Calculated properties

Q: What does r2SCAN+rVV10 give for Ag3TaSe2S2 (Cmm2)?
A: The hull distance is 53 meV per atom, the atomisation energy per atom is 4.15 eV atom⁻¹, the density is 5.38 g/cc and the formation energy with SOC is -0.471 eV atom⁻¹.